Calculations on P replacing As (PAs) in AlIn₃AsSb₃ (space group P3m1, trigonal) (substitution level 1/4) with MACE-MPA-0 (machine-learned potential) yield a substitution energy of 0.15 eV.
Calculations on As replacing P (AsP) (site 2 of 2) in B₂PSb (space group R3m, rhombohedral) (substitution level 1/18) with vdW-DF-cx (remark: doubtful: it includes the strain energy of another functional's geometry) yield a substitution energy of 0.45 eV.